tetragonal MgPd₄Cu₃ (P4/mmm); r²SCAN; L* value: 83; a*: 0.00; CIE b*: 5; C* (CIELAB color): 5
rhombohedral CuInTe₂ (R3m); r2SCAN+rVV10; L* value: 63; a*: 0.00; CIE b*: -5; C* (CIELAB color): 5